DFT results

With r2SCAN, we obtain for an O atom (bonded to 3 Ga; 2.92 Å from the defect) at an O vacancy (charge +2; the missing O was bonded to 1 In, 2 Ga and 1 Zn; nearest metals Ga at 2.1 Å, In at 2.2 Å, Ga at 2.3 Å, Zn at 2.4 Å and Ga at 3.6 Å) in melt-quenched amorphous InGaZnO4 (quench rate 270 K/ps) (remark: not checked against measurements; a learned potential made the glass; without the cell's charged background, about 0.2 eV higher per unit of positive charge; with the core hole its sign may differ) an initial-state O 1s binding energy relative to the average for oxygen in the defect-free film of 0.72 eV and an O 1s binding energy shift in the initial-state approximation, relative to the same atom without the defect of 0.53 eV.